Calculated properties

copper cobalt germanium sulfide (Cu₂CoGeS₄) [I4̄2m], Cd_Cu, 1 in 8 by r2SCAN+rVV10 (remark: not the ground state) → net spin moment of the cell 11 μB, largest spin moment on one atom 2.200 μB
TaW2B4 [Immm] by r²SCAN → energy of formation -0.51 eV per atom